DFT results

LDA gives tetragonal (P42/nmc) Hf0.5Zr0.5O2 with Si on 6.25% of the cation sites (clamped to the polar phase's (001) plane at -1% biaxial strain, in its own lowest orientation, one quasi-random Hf15Zr15Si2O64 cell) (remark: not checked against measurements; the tetragonal cell is distorted, and is tetragonal only on average) an ε∞ (mean) of 5.21.

PBEsol gives rutile TiO2 with 1 Ti replaced by Sc and 1 by Sb in a supercell of 8 formula units (stress-free C2/m cell, most stable atomic arrangement found) (remark: not checked against measurements) a lowest Γ-point optical phonon frequency (24-atom cell, no LO-TO splitting) of 67 cm⁻¹ and a frequency of the hardest optical Γ mode in the 24-atom cell with no LO-TO correction of 800 cm⁻¹.

transition-state theory on RPBE//r²SCAN+rVV10 gives the reaction O-Hf(NMe2)3* → O-HfH(NMe2)2* + MeN=CH2 (β-hydride elimination; following O-H* + Hf(NMe2)4 → O-Hf(NMe2)3* + HNMe2; the grafted Hf is bonded to two O of the surface) on hydroxylated m-HfO2(-111) (2.3 terminal OH nm⁻², 2.3 bridging OH nm⁻²) (1.31 nm² simulation cell) (remark: not checked against measurements; the products lie above the transition state; the saddle may be that of another motion) a log10 of the rate coefficient for crossing the barrier, in s⁻¹, at 100 °C of -14.8, a log10 of the rate coefficient for crossing the barrier, in s⁻¹, at 200 °C of -9.0, a log10 of the rate coefficient for crossing the barrier, in s⁻¹, at 300 °C of -5.3 and a log10 of the rate coefficient for crossing the barrier, in s⁻¹, at 400 °C of -2.6.

r²SCAN+rVV10 gives Mo(CO)6 adsorbed on a full inhibitor layer of iodoethane (bound by EtI + H* → C2H5* + HI; 4.5 per nm²), less one molecule per cell, on a-Al2O3 slab with 7.2 surface OH per nm² (1.11 nm² periodic slab model) (remark: one patch of a glass that a learned potential made; the slab has a lower form) a shortest O–H distance between the molecule and the surface (O in the molecule, H in the surface) of 2.11 Å, a precursor Mo height above the top non-hydrogen atom of the undisturbed layer of 2.1 Å and a net Bader charge of the adsorbed molecule of -0.04 e.

PBEsol predicts that anatase TiO2:Sc,F (2 Sc replacing Ti, 2 F replacing O, 8-formula-unit cell) (energetically most favorable arrangement found, stress-free cell (C2/m), referred to ideal anatase axes with a ≤ b, mechanically clamped single-domain response at 0 K) (remark: the same calculation in r2SCAN+rVV10 missed its lab check) has a Tr(ε_static)/3 of 34.0, a static dielectric tensor component εaa of 40.0, a static relative permittivity along the b axis of 43.8 and a static εr along c of 18.1.

transition-state theory on HSE06-D3(BJ)//r²SCAN+rVV10 predicts that the reaction MoO2Cl2 → MoO2Cl* + Cl* at a full inhibitor layer of butanethiol (bound by BuSH + OH* → C4H9S* + H2O; 5.2 per nm²) on a-InGaZnO4 slab with 6.9 surface OH per nm² (1.16 nm² slab cell, gas phase at 10 Pa) (remark: not checked against measurements; an unconfirmed saddle; one patch of a glass that a learned potential made; the slab has a lower form; with estimated vibrations) has a log10 of the rate constant from the adsorbed state in s⁻¹ at 400 °C of 8.3.

ωB97M-V//ωB97X-D3(BJ) gives CF2Br2⁻(g) → CF2Br(g) + Br⁻(g) (remark: not checked against measurements) a dissociation energy at 0 K of 0.63 eV.

r2SCAN gives Ga_i in gallium nitride (GaN) (charge +3, atom: Ga with 6 N at 1.95 to 2.49 Å and 6 Ga at 2.41 to 2.58 Å, part of the defect) a QTAIM atomic charge of Ga in the ground state of 1.54 e and a change in Ga Bader charge relative to the perfect crystal of -0.07 e.

RPBE//r²SCAN+rVV10 predicts that the etch step (*O)3SiBr + HCl(g) → (*O)3SiCl + HBr(g) (HCl replacing Br) on hydroxylated α-cristobalite SiO2(101) (4.9 OH/nm², single silanols) (lateral cell size: 1.63 nm²) (remark: not checked against measurements) has an initial-state adsorption energy Ead (negative for binding) of -0.13 eV, a reaction energy ΔEr (free reactants → free products) of -0.08 eV, an energy of the adsorbed products relative to the separated reactants of -0.10 eV and an energy required to desorb the volatile reaction product of 0.03 eV.

RPBE predicts that Cu self-diffusion along the Σ11 (113)[1-10] symmetric tilt grain boundary in fcc Cu (remark: the same calculation in r2SCAN missed its lab check) has an Em^vac along [1-10] for Cu of 0.23 eV, an Em^vac along [33-2] for Cu of 0.63 eV, a copper self-interstitial migration barrier, [1-10] direction of 0.48 eV and a copper self-interstitial migration barrier, [33-2] direction of 0.48 eV.

DD-PBE0 predicts that oxygen vacancy in amorphous gallium–zinc oxide (Ga:Zn atomic ratio 1:2) (S1 (156-atom structural model)) (remark: a learned potential made the glass; not checked against measurements) has an Ec − E(+2/0), lowest-energy site for each charge state of 0.58 eV.

RPBE predicts that Nb at the hcp Ru Σ7 (21-30)[0001] symmetric tilt GB (A = 0.61 nm² per solute) (remark: only its sign in r2SCAN was checked against measurements; the host has moments that may be an artifact) has a change in ideal work of separation per segregant atom, Rice-Wang thermodynamic model, segregant at its most favourable site on either fracture surface (negative if embrittling) of 0.31 eV.

harmonic transition-state theory on optB88-vdW//rev-vdW-DF2 predicts that the elementary step Si2H6_ad → 2 SiH3_ad on Rh(111) with a Cl precoverage of 6.0 × 10¹⁴ atoms/cm² (periodic surface cell of 1.01 square nanometres) (remark: the same calculation in rev-vdW-DF2 missed its lab check on clean surfaces' barriers; a bond is so stretched that an adsorbate may be little more than its pieces; an adsorbed state may be short-lived; the path may rise further; only an estimate, as no saddle converged; further bonds break past the saddle) has a log10 of the reverse reaction rate per site in s⁻¹ at unit coverages and 300 °C of -11.8.

HSE06 on r²SCAN geometries predicts that an O atom (bonded to 1 In, 1 Ga and 1 Zn; 3.30 Å from the defect) at interstitial H (charge -1; as a hydroxyl; nearest metals Ga at 2.4 Å, In at 2.7 Å, In at 2.9 Å, Zn at 2.9 Å and In at 3.1 Å) in amorphous In-Ga-Zn-O (In:Ga:Zn = 2:1:1) (remark: such values missed their lab check; a learned potential made the glass; the structure isn't a minimum in HSE06; it may ionize in a larger cell; metals trap two of the electrons, and in HSE06 such forms are almost never as stable as charge +1; includes a lasting rearrangement of the glass) has a C_Q (e²qQ/h) of ¹⁷O of 3.18 MHz.

r²SCAN with spin–orbit coupling predicts that ScPtP in Pnma (r2SCAN structure, axes b < a < c) (remark: its Fermi surface is small, so slight doping could change this greatly) has a mean Fermi velocity vF of 3.63 ×10⁵ m/s.

rev-vdW-DF2 gives MoOCp adsorbed on Mo(110) (remark: this method missed its lab check) a formation energy taking Mo(s), CH4(g), H2O(g) and H2(g) as the reference states of 2.94 eV.

transition-state theory on ωB97M(2)//PBE0-D3(BJ) predicts that the gas-phase reaction Mo(OtBu)6 + H2O → Mo(OH)(OtBu)5 + tBuOH (remark: not checked against measurements; the barrier from the reactants' complex may be much higher) has a base-10 logarithm of the per-molecule reaction rate in s⁻¹ at 200 °C and p(co-reactant) = 100 Pa of -16.1, a base-10 logarithm of the per-molecule reaction rate in s⁻¹ at 300 °C and p(co-reactant) = 100 Pa of -13.1 and a base-10 logarithm of the per-molecule reaction rate in s⁻¹ at 400 °C and p(co-reactant) = 100 Pa of -10.9.

r2SCAN gives F on O's site in a stack of amorphous HfO2 between TiN(001) electrodes (2.0 Å from the electrode's outer plane at interface 1, at a site bonded to 2 Hf + 1 Ti, 8.6×10¹³ per cm²) (remark: one site in one model; only its sign was checked against measurements) a ΔΦe, positive for increasing effective work function of -0.14 eV.

r2SCAN predicts that wurtzite-type AlN (stress-free, uniform polarization reversal through the layered hexagonal structure) has a half the switched polarization along c of 134.7 μC/cm2.

r2SCAN predicts that cubic ruthenium aluminide (RuAl) in Pm-3m, No. 221 (under uniaxial compression along [100], all other stress components relaxed) has a σ_true (compression positive) at compressive strain ε = 0.8% of 1.97 GPa, a σ_true (compression positive) at compressive strain ε = 2% of 5.13 GPa, a σ_true (compression positive) at compressive strain ε = 4% of 11.0 GPa, a σ_true (compression positive) at compressive strain ε = 6% of 18.2 GPa, a σ_true (compression positive) at compressive strain ε = 8% of 26.8 GPa and a σ_true (compression positive) at compressive strain ε = 10% of 36.9 GPa.

r²SCAN+rVV10 gives the reaction Se-Se + HF → Se-F + H-Se of one molecule with one Se-Se bond in GeSe2 with an amorphous structure (at one 2.41 Å bond picked for a low transition state and for a low product, with the attacked Se bonded to 1 Ge and 1 Se, and the leaving Se to 1 Ge and 1 Se at an angle of 86° to the bond, with the molecule beside it, before it reacts) (remark: a learned potential made the glass) a Bader charge on the attacked Se atom of -0.24 e, a Bader charge on the leaving Se atom of -0.27 e, a Bader charge on the F atom of the molecule of -0.79 e and a net Bader charge on the transferring H of 0.73 e.

HISS predicts that a-In-Ga-O (In:Ga = 1:1) containing an Cl_i defect (at a site where it relaxes in charge state -1 to a chloride ion with one Cl–Ga bond of 2.52 Å and two Cl–In bonds of 2.70 and 2.80 Å, Fermi level at the CBM, relative to ½Cl2) (remark: a learned potential made the glass; not checked against measurements; one site in one model) has an E^f (q = -1) of 0.16 eV.

HSE06 on r²SCAN geometries predicts that an O atom (bonded to 1 Ga and 2 Zn; 3.42 Å from the defect) at an O vacancy (charge +2; the missing O was bonded to 4 Zn; nearest metals Zn at 2.4 Å, Zn at 2.5 Å, Zn at 2.5 Å, Zn at 2.7 Å and Zn at 3.6 Å) in amorphous Ga-Zn oxide (Ga:Zn = 1:5) (remark: such values missed their lab check; a learned potential made the glass) has a C_Q (e²qQ/h) of ¹⁷O of 5.01 MHz.

DD-PBE0 on HSE06 geometries predicts that the Co_i-Ge_Si complex in silicon (Si) (charge +1, spin 1, about C2v symmetry, nucleus: Si with 3 Si at 2.35 Å and 1 Ge at 2.39 Å, 4.58 Å from the atom with the most spin, mean of 2 alike) has a Voronoi spin population of the atom of 0.010 electrons.

optB88-vdW on rev-vdW-DF2 geometries predicts that an ordered monolayer of the carboxylic acid C7H6O2 (R-COOH → RCOO* + ½ H2, R = phenyl) on unmodified tungsten (110) (remark: this kind of calculation missed its lab check; at one density or more, a carboxylate has bent over, and binds through its carbon too) has a coverage Γ of lowest E per molecule (tested at 3.54, 4.04 and 4.72) of 4.72 molecules/nm².

PBE0-D3(BJ)/SMD//B3LYP-D4 gives the aqueous cleavage of the Si-N bond of Si(NHSiH3)(OSiH3)(OH)-NHSiH3 (a cluster model of silicon oxynitride) by HF (3 further explicit waters, etchant at 1 mol/L, an alternative to the lowest path found, associative path) (remark: this method missed its lab check; ωB97M-V's Si-N barriers are far below those from measured etch rates) a ΔG‡(25 °C, largest rise from reactants or any earlier minimum) of 55.6 kJ/mol.

LC-ωPBE-D3(BJ)/SMD//B3LYP-D4 predicts that the aqueous reaction HF + Mo(O)2(OH)(OMo(O)2(OH)) → Mo(O)2F(OH) + Mo(O)2(OH)2 (undissociated molecules at 1 mol/L in pure water, no explicit solvent) (remark: checked against only a few measurements; the continuum hydrates HF too weakly) has a Gibbs free energy of reaction at 25 °C of -12.6 kJ/mol.

r2SCAN predicts that substitutional hydrogen on an oxygen site, H_O, in amorphous indium gallium zinc oxide (In:Ga:Zn = 5:1:6) (total charge +1, r(H–Zn) = 1.69 Å, r(H–In) = 2.08 and 2.15 Å, r_min(H···O) = 2.64 Å) (remark: a learned potential made the glass; this method's wavenumbers just missed their lab check) has an ω_max of H (harmonic) of 1355 cm⁻¹ and a q_Bader(H) of -0.48 e.

rev-vdW-DF2 gives the surface reaction SiH4* + Cl* → SiH3* + HCl* on the Si-terminated (112) surface of tetragonal WSi2 (remark: this method missed its lab check) an Ea relative to separately adsorbed reactants of 1.49 eV.

r²SCAN ΔSCF on r²SCAN+rVV10 geometries gives an F atom (bonded to Si, and to Al of the surface) of intact adsorbed SiMe3F on clean NiAl(110) surface (at a coverage of 1.08/nm²) (remark: not checked against measurements) an initial-state part of the F 1s shift (relative to F bonded to Si in gaseous SiMe3F, after adding the adsorbate-free surface's work function) of 2.45 eV.

r²SCAN + one-dimensional multiphonon theory with HSE06 coupling predicts that the V_N-Mg_Si complex in beta-silicon nitride (N site surrounded by 3 Si atoms averaging 1.73 Å away, m_tot(q = -1) = 0 μB, m_tot(q = -2) = 1 μB) (remark: such values missed their lab check badly, and real capture can be far faster) has a direct multiphonon electron capture cross-section at 300 K, charge state -1 of 1e-18 cm².

r²SCAN+rVV10 gives a 5-layer stack of WS2 in AbA CaC AbA BaB AcA stacking (stacking sequence read from the bottom up, capital letters denote anions) (remark: not checked against measurements) a valence band maximum at the Γ point with respect to the top-surface vacuum level of -5.387 eV, a share of the VBM partial charge density in layer 1 from the bottom of 4 %, a share of the VBM partial charge density in layer 2 from the bottom of 19 %, a share of the VBM partial charge density in layer 3 from the bottom of 36 %, a share of the VBM partial charge density in layer 4 from the bottom of 32 % and a share of the VBM partial charge density in layer 5 from the bottom of 10 %.